bixbyite indium oxide, defect pair of a F atom occupying an O lattice site and a N atom occupying an O lattice site, charge 0, C1 symmetry, local vibrational mode: the only one; RPBE at r2SCAN's lattice (remark: its lab check passed, but had no case like this); harmonic vibrational wavenumber: 675 cm⁻¹
InGaZnO4 (IGZO) [P2/m, #10], defect pair of a Si atom occupying a Ga lattice site and a Si atom occupying a Ga lattice site, Ga and Zn ordered in rows, charge +2, Ci but nearly C2h symmetry, local vibrational mode: the 3rd highest of 8; PBEsol at r2SCAN's lattice (remark: its lab check passed, but had no case like this); harmonic vibrational wavenumber: 833 cm⁻¹